Relaxed structures from a DFT study of a free-standing (011) film of 8 cation layers cut from antipolar orthorhombic (Pbca) ZrO2; indexed on a 10.1 × 5.3 × 5.1 Å cell, with 6 H2O taken up on each face per 74 Å² cell

They can include metastable forms, forms that only their symmetry keeps from distorting, and reference structures, such as a clean host or a free molecule. Many lattices were held, and may come from another functional. Learned potentials proposed many of the starting structures, and made any amorphous part.

A film (24 H, 76 O and 32 Zr atoms), relaxed in r2SCAN+rVV10:
132
Lattice="7.3182 0 0 0 10.0684 0 0 0 32.2" pbc="T T F"
H 3.434 6.704 7.001
H 6.945 1.276 7.1
H 7.109 6.64 7.13
H 3.124 1.877 7.196
H 4.435 4.439 7.2
O 4.606 3.485 7.298
H 1.075 0.803 7.503
H 5.594 6.183 7.497
O 0.089 0.608 7.619
O 6.581 6 7.619
O 3.995 6.258 7.643
O 2.632 1.24 7.733
H 5.489 3.408 7.744
O 1.44 7.201 8.725
H 0.171 3.405 8.823
H 1.432 8.174 8.815
O 6.65 2.93 8.919
H 4.071 3.323 8.87
H 5.737 8.382 8.878
O 5.047 0.342 9.64
Zr 3.2 6.186 9.611
Zr 3.09 1.091 9.723
O 1.547 4.913 9.71
O 6.093 8.011 9.693
O 1.454 9.843 9.724
O 3.815 3.065 9.798
O 5.186 5.378 9.835
Zr 7.139 6.125 9.826
Zr 7.007 1.077 9.856
O 1.377 2.128 10.598
O 3.313 7.926 10.581
Zr 5.082 3.919 11.372
Zr 5.034 8.919 11.394
O 7.027 4.766 11.491
O 3.322 5.263 11.536
O 0.542 7.161 11.49
O 3.379 0.159 11.617
O 6.02 2.104 11.558
Zr 1.682 3.875 11.614
Zr 1.613 8.905 11.647
O 7.006 9.84 11.589
O 3.369 2.883 12.423
O 5.212 7.176 12.439
Zr 6.913 1.191 13.25
Zr 6.946 6.193 13.224
O 1.522 0.229 13.306
O 2.488 7.944 13.34
O 5.18 9.849 13.333
O 0.665 2.921 13.361
O 5.297 4.801 13.365
O 1.607 5.269 13.396
Zr 3.518 1.173 13.517
Zr 3.543 6.201 13.475
O 5.245 2.114 14.312
O 7.11 7.953 14.252
Zr 1.49 3.873 15.057
O 3.434 4.801 15.13
Zr 1.516 8.906 15.05
O 7.176 0.227 15.219
O 2.53 2.11 15.208
O 7.071 5.263 15.155
O 4.4 7.141 15.177
O 3.498 9.836 15.242
Zr 5.413 3.875 15.326
Zr 5.437 8.907 15.29
O 7.145 2.923 16.111
O 1.68 7.144 16.091
Zr 3.391 1.16 16.912
Zr 3.411 6.191 16.877
O 5.329 0.232 16.96
O 4.425 2.926 17.027
O 1.752 4.804 17.048
O 6.294 7.957 16.995
O 1.65 9.84 16.982
O 5.39 5.266 17.074
Zr 0.014 6.194 17.145
Zr 7.312 1.161 17.151
O 3.58 7.953 17.891
O 1.716 2.115 17.95
Zr 5.281 3.866 18.73
Zr 5.306 8.894 18.685
O 7.217 4.8 18.808
O 3.526 5.267 18.839
O 0.841 7.147 18.841
O 3.645 0.218 18.869
O 6.338 2.124 18.861
O 7.303 9.839 18.896
Zr 1.878 3.876 18.979
Zr 1.912 8.877 18.952
O 3.613 2.892 19.764
O 5.455 7.185 19.78
O 1.819 0.228 20.613
Zr 7.213 1.163 20.554
Zr 7.143 6.193 20.588
O 2.803 7.964 20.644
O 5.447 9.91 20.584
O 0.965 2.907 20.714
O 5.502 4.805 20.667
O 1.797 5.301 20.713
Zr 3.792 1.149 20.808
Zr 3.742 6.15 20.832
O 5.513 2.143 21.62
O 0.129 7.939 21.604
Zr 1.815 8.992 22.346
Zr 1.685 3.943 22.378
O 3.639 4.691 22.369
O 5.01 7.003 22.405
O 0.051 0.225 22.478
O 2.734 2.057 22.509
O 7.277 5.154 22.493
Zr 5.733 8.977 22.478
Zr 5.623 3.882 22.591
O 3.777 9.726 22.561
H 3.089 1.685 23.324
H 4.756 6.743 23.333
O 2.178 7.138 23.282
H 0.074 1.893 23.387
H 1.34 6.663 23.38
O 0.066 2.866 23.477
H 3.341 6.655 24.46
O 6.188 8.829 24.469
O 4.828 3.802 24.559
O 2.245 4.065 24.585
O 1.412 9.457 24.582
H 3.232 3.88 24.706
H 0.426 9.263 24.698
O 4.224 6.577 24.905
H 4.393 5.622 25.002
H 5.698 8.191 25.005
H 1.715 3.425 25.073
H 1.873 8.786 25.1
H 5.39 3.354 25.199
